DFT results

compound; system; theory; remark; O 1s binding energy shift without final-state effects, relative to the O average in the defect-free film [eV]; initial-state ΔBE(O 1s) vs. the same atom without the defect [eV]
amorphous InGaZnO4 (cooled at 3 K/ps); "O atom (bonded to 1 Ga and 2 Zn; 2.75 Å from the defect) at interstitial H (charge -1; as a hydroxyl; nearest metals Ga at 2.4 Å, In at 2.4 Å, Zn at 2.4 Å, In at 2.7 Å and Ga at 3.4 Å)"; r²SCAN; "not checked against measurements; a learned potential made the glass; metals trap two of the electrons, and in HSE06 such forms are almost never as stable as charge +1; includes a lasting rearrangement of the glass; without the cell's charged background, about 0.2 eV higher per unit of positive charge; with the core hole its sign may differ"; -0.13; 0.17
glassy In2O3; "O atom (bonded to 3 In; to 4 In without the defect; 1.56 Å from the defect) at interstitial H (charge -1; as a hydroxyl; nearest metals In at 2.4 Å, In at 2.5 Å, In at 2.6 Å, In at 2.8 Å and In at 3.1 Å)"; r²SCAN; "not checked against measurements; a learned potential made the glass; the structure isn't a minimum in HSE06; metals trap two of the electrons, and in HSE06 such forms are almost never as stable as charge +1; includes a lasting rearrangement of the glass; without the cell's charged background, about 0.2 eV higher per unit of positive charge; with the core hole its sign may differ"; 0.03; 0.07
amorphous indium-zinc oxide (1:3 In:Zn); "O atom (of a hydroxyl; neighbours Zn at 1.97 Å (which has 4 O), Zn at 2.07 Å (4 O), Zn at 2.15 Å (4 O); H at 1.006 Å; 1.01 Å from the defect) at interstitial H (charge +1; as a hydroxyl; nearest metals Zn at 2.4 Å, Zn at 2.5 Å, Zn at 2.6 Å, In at 2.7 Å and Zn at 2.8 Å)"; r²SCAN; "not checked against measurements; a learned potential made the glass; includes a lasting rearrangement of the glass; without the cell's charged background, about 0.2 eV higher per unit of positive charge; with the core hole its sign may differ"; 0.96; 1.16
amorphous In-Ga-Zn oxide (In:Ga:Zn = 4:1:1); "O atom (bonded to 3 In and 1 Zn; 2.96 Å from the defect) at an O vacancy holding one H (charge -1; as H on metal; the missing O was bonded to 3 In and 1 Zn; nearest metals Ga at 1.7 Å, In at 1.7 Å, In at 2.5 Å, In at 2.9 Å and Zn at 3.2 Å)"; r²SCAN; "not checked against measurements; a learned potential made the glass; metals trap two of the electrons, and in HSE06 such forms are almost never as stable as charge +1; without the cell's charged background, about 0.2 eV higher per unit of positive charge; with the core hole its sign may differ"; -0.11; 0.04
amorphous phase of In-Ga-Zn-O with 2:3:1 cation stoichiometry; "O atom (bonded to 2 In and 2 Ga; 3.30 Å from the defect) at interstitial H (charge -1; as a hydroxyl; nearest metals Ga at 2.5 Å, In at 2.5 Å, Ga at 2.6 Å, Ga at 3.0 Å and Ga at 3.0 Å)"; r²SCAN; "not checked against measurements; a learned potential made the glass; it may ionize in a larger cell; metals trap two of the electrons, and in HSE06 such forms are almost never as stable as charge +1; without the cell's charged background, about 0.2 eV higher per unit of positive charge; with the core hole its sign may differ"; 0.04; 0.06
amorphous phase of In-Ga-Zn-O with 2:2:1 cation stoichiometry; "O atom (bonded to 2 In, 1 Ga and 1 Zn; 3.96 Å from the defect) at interstitial H (charge -1; as H on metal; nearest metals In at 1.7 Å, Ga at 2.5 Å, Ga at 2.6 Å, Zn at 3.2 Å and Ga at 3.3 Å)"; r²SCAN; "not checked against measurements; a learned potential made the glass; usually not the lowest form at this charge; includes a lasting rearrangement of the glass; without the cell's charged background, about 0.2 eV higher per unit of positive charge; with the core hole its sign may differ"; -0.22; -0.01
amorphous phase of In-Ga-Zn-O with 1:3:2 cation stoichiometry; "O atom (bonded to 2 Ga and 2 Zn; 2.85 Å from the defect) at an O vacancy holding one H (charge +1; as H on metal; the missing O was bonded to 1 Ga and 3 Zn; nearest metals Ga at 1.7 Å, Zn at 2.1 Å, Zn at 2.1 Å, Zn at 2.3 Å and Ga at 3.0 Å)"; r²SCAN; "not checked against measurements; a learned potential made the glass; without the cell's charged background, about 0.2 eV higher per unit of positive charge; with the core hole its sign may differ"; 0.19; 0.14
amorphous Ga2O3; "O atom (bonded to 3 Ga; 3.51 Å from the defect) at an O vacancy holding one H (charge +1; as H on metal; the missing O was bonded to 3 Ga; nearest metals Ga at 1.9 Å, Ga at 2.2 Å, Ga at 2.3 Å, Ga at 3.3 Å and Ga at 3.7 Å)"; r²SCAN; "not checked against measurements; a learned potential made the glass; without the cell's charged background, about 0.2 eV higher per unit of positive charge; with the core hole its sign may differ"; 0.69; 0.13
amorphous phase of In-Ga-Zn-O with 3:1:2 cation stoichiometry; "O atom (bonded to 3 In and 1 Zn; 3.06 Å from the defect) at an O vacancy holding one H (charge -1; as H on metal; the missing O was bonded to 2 In and 1 Ga; nearest metals In at 2.0 Å, In at 2.3 Å, Ga at 2.4 Å, Ga at 3.0 Å and Zn at 3.5 Å)"; r²SCAN; "not checked against measurements; a learned potential made the glass; metals trap two of the electrons, and in HSE06 such forms are almost never as stable as charge +1; without the cell's charged background, about 0.2 eV higher per unit of positive charge; with the core hole its sign may differ"; 0.39; 0.10
amorphous gallium-zinc oxide (5:1 Ga:Zn); "O atom (bonded to 3 Ga; 3.54 Å from the defect) at an O vacancy holding one H (charge -1; as H on metal; the missing O was bonded to 3 Ga; nearest metals Ga at 1.5 Å, Ga at 1.7 Å, Ga at 2.1 Å, Ga at 3.2 Å and Ga at 3.4 Å)"; r²SCAN; "not checked against measurements; a learned potential made the glass; metals trap two of the electrons, and in HSE06 such forms are almost never as stable as charge +1; without the cell's charged background, about 0.2 eV higher per unit of positive charge; with the core hole its sign may differ"; 0.28; 0.00
amorphous In-Ga-Zn oxide (In:Ga:Zn = 2:1:1); "O atom (bonded to 1 Ga and 2 Zn; 1.74 Å from the defect) at interstitial H (charge -1; as a hydroxyl; nearest metals Ga at 2.3 Å, Ga at 2.4 Å, Zn at 2.6 Å, Zn at 2.6 Å and Zn at 2.6 Å)"; r²SCAN; "not checked against measurements; a learned potential made the glass; it may ionize in a larger cell; metals trap two of the electrons, and in HSE06 such forms are almost never as stable as charge +1; without the cell's charged background, about 0.2 eV higher per unit of positive charge; with the core hole its sign may differ"; 0.24; 0.19
amorphous phase of In-Ga-Zn-O with 1:1:2 cation stoichiometry; "O atom (bonded to 1 In and 2 Ga; 3.35 Å from the defect) at an O vacancy (charge +2; the missing O was bonded to 1 In, 1 Ga and 2 Zn; nearest metals Zn at 2.4 Å, Zn at 2.4 Å, Ga at 2.6 Å, Zn at 3.3 Å and Ga at 3.4 Å)"; r²SCAN; "not checked against measurements; a learned potential made the glass; includes a lasting rearrangement of the glass; without the cell's charged background, about 0.2 eV higher per unit of positive charge; with the core hole its sign may differ"; 0.07; -0.70
amorphous phase of In-Ga-Zn-O with 1:3:6 cation stoichiometry; "O atom (bonded to 1 Ga and 3 Zn; 3.80 Å from the defect) at interstitial H (charge +1; as a hydroxyl; nearest metals Zn at 2.4 Å, Zn at 2.5 Å, Zn at 2.6 Å, Zn at 2.8 Å and Zn at 2.9 Å)"; r²SCAN; "not checked against measurements; a learned potential made the glass; includes a lasting rearrangement of the glass; without the cell's charged background, about 0.2 eV higher per unit of positive charge; with the core hole its sign may differ"; 0.40; -0.01
amorphous In-Zn oxide (In:Zn = 1:5); "O atom (bonded to 1 In and 2 Zn; to 1 In and 3 Zn without the defect; 2.92 Å from the defect) at an O vacancy holding two H (charge +2; as one H on metal and a hydroxyl; the missing O was bonded to 1 In and 3 Zn; nearest metals Zn at 1.9 Å, Zn at 2.2 Å, In at 2.3 Å, Zn at 2.8 Å and Zn at 3.1 Å)"; r²SCAN; "not checked against measurements; a learned potential made the glass; without the cell's charged background, about 0.2 eV higher per unit of positive charge; with the core hole its sign may differ"; 0.04; 0.13
amorphous indium-gallium oxide (1:1 In:Ga); "O atom (bonded to 2 In and 1 Ga; 3.52 Å from the defect) at an O vacancy holding one H (charge -1; as H on metal; the missing O was bonded to 3 In; nearest metals In at 1.7 Å, In at 1.9 Å, In at 2.4 Å, Ga at 3.4 Å and In at 3.4 Å)"; r²SCAN; "not checked against measurements; a learned potential made the glass; metals trap two of the electrons, and in HSE06 such forms are almost never as stable as charge +1; without the cell's charged background, about 0.2 eV higher per unit of positive charge; with the core hole its sign may differ"; -0.58; -0.13
amorphous phase of In-Ga-Zn-O with 1:2:1 cation stoichiometry; "O atom (bonded to 1 In and 2 Ga; 2.85 Å from the defect) at interstitial H (charge -1; as H on metal; nearest metals Zn at 1.8 Å, In at 1.9 Å, Zn at 2.8 Å, Ga at 3.0 Å and Zn at 3.2 Å)"; r²SCAN; "not checked against measurements; a learned potential made the glass; usually not the lowest form at this charge; includes a lasting rearrangement of the glass; without the cell's charged background, about 0.2 eV higher per unit of positive charge; with the core hole its sign may differ"; -0.15; -0.33
amorphous phase of In-Ga-Zn-O with 5:1:6 cation stoichiometry; "O atom (neighbours Zn at 1.91 Å (which has 4 O), Zn at 1.98 Å (4 O), In at 2.10 Å (4 O); 1.74 Å from the defect) at an O vacancy (charge +2; the missing O was bonded to 2 In and 2 Zn; nearest metals In at 2.2 Å, Zn at 2.2 Å, Zn at 2.2 Å, In at 2.3 Å and Zn at 3.6 Å)"; r²SCAN; "not checked against measurements; a learned potential made the glass; includes a lasting rearrangement of the glass; without the cell's charged background, about 0.2 eV higher per unit of positive charge; with the core hole its sign may differ"; 0.20; 0.91
amorphous phase of In-Ga-Zn-O with 1:1:4 cation stoichiometry; "O atom (bonded to 2 In and 2 Zn; 2.90 Å from the defect) at interstitial H (charge -1; as H on metal; nearest metals Zn at 1.6 Å, Zn at 1.7 Å, Zn at 2.9 Å, Ga at 3.2 Å and In at 3.5 Å)"; r²SCAN; "not checked against measurements; a learned potential made the glass; usually not the lowest form at this charge; includes a lasting rearrangement of the glass; without the cell's charged background, about 0.2 eV higher per unit of positive charge; with the core hole its sign may differ"; -0.33; -0.25
amorphous phase of In-Ga-Zn-O with 2:1:2 cation stoichiometry; "O atom (bonded to 2 In and 2 Zn; 2.88 Å from the defect) at interstitial H (charge -1; as H on metal; nearest metals In at 1.8 Å, In at 2.0 Å, In at 3.0 Å, Ga at 3.0 Å and Zn at 3.2 Å)"; r²SCAN; "not checked against measurements; a learned potential made the glass; usually not the lowest form at this charge; without the cell's charged background, about 0.2 eV higher per unit of positive charge; with the core hole its sign may differ"; 0.13; -0.23
amorphous In-Ga-Zn oxide (In:Ga:Zn = 10:1:1); "O atom (bonded to 2 In and 2 Zn; 2.55 Å from the defect) at interstitial H (charge -1; as a hydroxyl; nearest metals In at 2.5 Å, In at 2.6 Å, In at 2.8 Å, In at 2.8 Å and Zn at 3.4 Å)"; r²SCAN; "not checked against measurements; a learned potential made the glass; it may ionize in a larger cell; metals trap two of the electrons, and in HSE06 such forms are almost never as stable as charge +1; without the cell's charged background, about 0.2 eV higher per unit of positive charge; with the core hole its sign may differ"; 0.48; 0.29